Simulation summary

We ran HSE on V3MoO6 (R3) and found that its volume per atom is 10 Å³ per atom. When Cd2SiS4 (I-42m, tetragonal) is calculated with a model fitted to full electron-phonon transport (PBEsol, on bands fitted to HSE06's), the highest direction-averaged electron power factor (PF), modelled by a fit to full matrix elements is 3.4 μW/(cm K²).